DFT results

Within PBEsol, the VO2 (100) surface (space group I4/m) (10.0 Å thick) is found to have a surface energy γ of 0.51 J m-2. Within r2SCAN+D3(BJ)-ATM, the RuRbF6 (11-20) surface (space group R-3m) (11.7 Å thick) is found to have a calculated band gap of 1.87 eV. the Mg3BN3 (0001) surface (space group P63/m) (4.5 Å thick) was studied in WC, where its electron affinity equals 2.91 eV. Within r2SCAN, a neutral Co vacancy in NiCo2Te4 (space group I41/amd) (28-atom cell) is found to have a mean radial shift ⟨Δr⟩ of the defect's first neighbours (negative if inward) of 0.048 angstrom and a largest displacement of a host atom of 0.054 angstrom. Within r2SCAN, a neutral Al vacancy (V_Al) in AlCu3Sc2 (space group P63/mmc) (periodic cell with 36 atoms) is found to have a mean radial shift ⟨Δr⟩ of the defect's first neighbours (negative if inward) of -0.038 angstrom and a largest displacement of a host atom of 0.046 angstrom. Within SevenNet-0 (machine-learned potential), LaPdZnGa2 (space group I-4m2) (remark: without LO-TO splitting) is found to have a maximum zone-center phonon frequency (no LO-TO splitting) of 182 cm^-1. A neutral W vacancy in a sheet of WMoS2Te2 (36-atom cell, from the pure elements) was studied in r2SCAN, where its E_f equals 4.37 eV. Within r2SCAN, the Rh2La (10-10) surface (space group P63/mmc) (13.9 Å thick) is found to have a DOS near EF (about ±0.2 eV) of 0.858 states/eV per atom. Within r2SCAN, Sn on the Al site (Sn_Al) (site 4 of 6) in ordered Ga0.25Al0.75As (space group R3m) (site fraction 1/18) is found to have an energy of substitution of 2.17 eV. Within r2SCAN, InRh3 (space group Pmmn) is found to have a DOS near EF (about ±0.2 eV) of 0.984 states/eV per atom. Within SCAN+rVV10, the (001) surface of ZnAs2 (space group P43212) (4.8 Å film) is found to have a valence band maximum below the vacuum level of 5.07 eV. Within TPSSh, Y2ZnGeN4 (space group Fmm2) is found to have a photon energy at which the absorption coefficient reaches 10 μm⁻¹ of 3.328 eV, a reflectance R at λ = 589 nm of 20.25 %, a refractive index n (λ = 589 nm) of 2.637, an extinction coefficient κ (λ = 589 nm) of 0.001, a refractive index n (λ = 193 nm) of 2.087 and an extinction coefficient κ (λ = 193 nm) of 1.592. Sr substituting for La in LaIn2Sn (space group P4/mmm) (1 in 8) was studied in MACE-MPA-0 (machine-learned potential), where its energy of substitution equals 0.85 eV. Within MACE-MPA-0 (machine-learned potential), Hf on the Zr site (Hf_Zr) in NbTa2ZrN4 (space group P4mm) (site fraction 1/4) is found to have an energy of substitution of -0.29 eV. The (100) surface of MoCr4 (space group I4/m) (16.1 Å film) was studied in r2SCAN+rVV10, where its calculated band gap equals 0.00 eV. A neutral Mg vacancy in MgZn3O4 (space group I4/mmm) (40-atom cell, from the pure elements) was studied in LDA (remark: doubtful: it includes the strain energy of another functional's geometry), where its E_f equals 6.78 eV.